transition-state theory on rev-vdW-DF2//r²SCAN+rVV10 run on bare (100) face of TiN, reaction Mo(CO)6 → Mo(CO)5* + CO* at a full inhibitor layer of 1-hexyne (bound by BuCCH → C6H9* + ½ H2; 5.6 per nm²), less one molecule per cell,, 10 Pa gas pressure, 1.78 nm² cell (remark: not checked against measurements; from a constrained structure, not a true saddle; the product can fall back, so it assumes a further step that takes 1 s; with estimated vibrations) finished: log10(net TOF / s⁻¹) at 150 °C, without competing reactions = -19.8, log10(net TOF / s⁻¹) at 250 °C, without competing reactions = -19.1, log10(net TOF / s⁻¹) at 350 °C, without competing reactions = -18.5
rev-vdW-DF2//r²SCAN+rVV10 run on bare W(110) surface, reaction C2H6Si* → CH3* + CH3Si* at a full inhibitor layer of dichlorodimethylsilane (bound by SiMe2Cl2 → SiC2H6* + 2 Cl*; 2.0 per nm²), 1.48 nm² periodic slab model (remark: r2SCAN+rVV10 missed its lab check on layers' densities and losses; other bonds change too) finished: E_a = 0.37 eV
ωB97M-V//r²SCAN+rVV10 run on Ru(dmbd)(CO)2* on a-HfO2 (6.7 OH per nm²), formed via Ru(dmbd)(CO)3 → Ru(dmbd)(CO)2* + CO, reaction Ru(dmbd)(CO)2* + H2 → Ru(dmbd)(CO)2(H2) (which leaves the surface), 1.19 nm² periodic slab model (remark: not checked against measurements; one patch of a glass that a learned potential made; the precursor's own reaction is doubtful) finished: barrier height measured from the adsorbed state = 0.73 eV, TS energy relative to separated reactants = 0.60 eV, reaction energy with the products still adsorbed, referenced to the separated reactants = 0.01 eV, desorption energy of the gaseous by-product = 0.86 eV
transition-state theory on optB88-vdW//r²SCAN+rVV10 run on β-Si3N4(0001) with 6.0 OH and 6.0 NH per nm², carrying the product of O-H* + Mo(C6H6)2 → O-Mo(C6H6)(C6H6·H)*, reaction Mo(C6H6)(C6H6·H)* + H2 → Mo(C6H6·H)(H2)* + C6H6 (with the co-reactant's H-H bond parted), 10 Pa gas pressure, 1.50 nm² cell (remark: not checked against measurements; a lower path may exist; a structure isn't fully relaxed; its electronic state is in doubt; the saddle may be that of another motion; the slab has a lower form) finished: log10(net TOF / s⁻¹) at 150 °C, without competing reactions = -5.6, log10(net TOF / s⁻¹) at 250 °C, without competing reactions = -3.7, log10(net TOF / s⁻¹) at 350 °C, without competing reactions = -2.4, log10(net TOF / s⁻¹) at 450 °C, without competing reactions = -1.5
transition-state theory on rev-vdW-DF2//r²SCAN+rVV10 run on bare Cu(100) surface, tricarbonyl(trimethylenemethane)ruthenium adsorbed on a full inhibitor layer of (dimethylamino)trimethylsilane (bound by SiMe3(NMe2) → SiC5H14N* + ½ H2; 2.0 per nm²), less one molecule per cell,, 10 Pa gas pressure, 1.01 nm² cell (remark: not checked against measurements; with estimated vibrations) finished: log10 θ_eq of the intact molecule at 250 °C, neglecting reactions = -5.6
transition-state theory on HSE06-D3(BJ)//r²SCAN+rVV10 run on a-SiO2 (4.1 OH/nm²), dicarbonyl(cyclopentadienyl)cobalt adsorbed on a full inhibitor layer of (dimethylamino)trimethylsilane (bound by SiMe3(NMe2) + H* → SiC3H9* + C2H7N; 2.8 per nm²), less one molecule per cell,, 1.45 nm² periodic slab model (remark: not checked against measurements; one patch of a glass that a learned potential made; the slab has a lower form; with estimated vibrations) finished: activation energy of non-dissociative desorption at 250 °C (Arrhenius) = 0.56 eV, log10 of the molecular desorption rate constant in s⁻¹ at 150 °C = 10.5, log10 of the molecular desorption rate constant in s⁻¹ at 250 °C = 11.8, log10 of the molecular desorption rate constant in s⁻¹ at 350 °C = 12.6
ωB97M-V//r²SCAN+rVV10 run on amorphous Al2O3 with 7.2 F per nm², reaction Hf(MeCp)2Me(OMe) → Hf(MeCp)2(OMe)* + Me* (Hf(MeCp)2Me(OMe) = methoxo(methyl)bis(methylcyclopentadienyl)hafnium), 2.22 nm² cell (remark: not checked against measurements; a structure isn't fully relaxed; one patch of a glass that a learned potential made; the slab has a lower form) finished: reaction energy with the products still adsorbed, referenced to the separated reactants = -1.42 eV
transition-state theory on optB88-vdW//r²SCAN+rVV10 run on bare Co(0001) surface, reaction [C4H9O3P]H* + MoO2Cl2 → [C4H9O3P]MoOCl2(OH)* at a full inhibitor layer of butylphosphonic acid (bound by BuPO3H2 → PC4H10O3* + ½ H2; 5.4 per nm²), 10 Pa gas pressure, 1.47 nm² cell (remark: not checked against measurements; a higher saddle may lie on the way; an unconfirmed saddle; the product can fall back, so it assumes a further step that takes 1 s; with estimated vibrations) finished: log10(net TOF / s⁻¹) at 250 °C, without competing reactions = -35.1, log10(net TOF / s⁻¹) at 400 °C, without competing reactions = -30.3, log10(net TOF / s⁻¹) at 550 °C, without competing reactions = -27.2
transition-state theory on r²SCAN+rVV10 run on bare Ru(0001) surface, reaction Ru(tmm)(CO)3 → Ru(tmm)(CO)2* + CO* (Ru(tmm)(CO)3 = tricarbonyl(trimethylenemethane)ruthenium) at a full inhibitor layer of (3-aminopropyl)triethoxysilane (bound by APTES → SiC9H22NO3* + ½ H2; 1.3 per nm²), 10 Pa gas pressure, 1.57 nm² cell (remark: not checked against measurements; from a constrained structure, not a true saddle; the inhibitors move aside, over an unknown barrier; the rate leaves out the wait in a deeper state, so may be far too fast; the top may be a constrained point on the way into the layer; with estimated vibrations) finished: log10(net TOF / s⁻¹) at 150 °C, without competing reactions = 0.7, log10(net TOF / s⁻¹) at 250 °C, without competing reactions = 0.3, log10(net TOF / s⁻¹) at 350 °C, without competing reactions = 0.0
r²SCAN+rVV10 run on Si(100)-(2×1) surface with one NH2 and one H per dimer and all NH2 groups aligned on one side of the row, reaction [C4H9S]* + Ru(tmm)(CO)3 → [C4H9S]Ru(tmm)(CO)2* + CO (Ru(tmm)(CO)3 = tricarbonyl(trimethylenemethane)ruthenium) at a full inhibitor layer of butanethiol (bound by BuSH + NH2* → C4H9S* + NH3; 3.4 per nm²), less one molecule per cell,, 1.18 nm² periodic slab model (remark: not checked against measurements) finished: reaction energy with the products still adsorbed, referenced to the separated reactants = 0.96 eV
r²SCAN+rVV10 run on 4H-SiC(0001), with one H on each top Si atom, reaction Si-H* + MoCl5 → Si-MoCl4* + HCl, 0.98 nm² cell (remark: this method missed its lab check on barriers; from a constrained structure, not a true saddle; on the hexagonally stacked one of this polytype's two terraces) finished: barrier height measured from the adsorbed state = 1.93 eV, TS energy relative to separated reactants = 1.57 eV
rev-vdW-DF2//r²SCAN+rVV10 run on bare Mo(110) surface, reaction InCp → C5H4In* + H* (by C-H scission; InCp = (cyclopentadienyl)indium) at a full inhibitor layer of (dimethylamino)trimethylsilane (bound by SiMe3(NMe2) → SiC5H14N* + ½ H2; 2.0 per nm²), 1.54 nm² periodic slab model (remark: not checked against measurements; the inhibitors move aside, over an unknown barrier) finished: reaction energy with the products still adsorbed, referenced to the separated reactants = -1.61 eV
r²SCAN+rVV10 run on Ge(100)-(2×1):H with one H per dimer atom, reaction Ge-H* + MoO2Cl2 → Ge-Cl* + MoHO2Cl, 1.28 nm² periodic slab model finished: Ge–Cl separation at the saddle point for the bond that forms = 2.56 Å, Mo–H separation at the saddle point for the bond that forms = 1.80 Å, Ge–H separation at the saddle point for the bond that breaks = 1.93 Å, Mo–Cl separation at the saddle point for the bond that breaks = 2.49 Å, lower bound for the imaginary normal-mode frequency of the first-order saddle point = 87 cm^-1, ZPE correction to the transition-state energy, relative to the separated reactants = -0.01 eV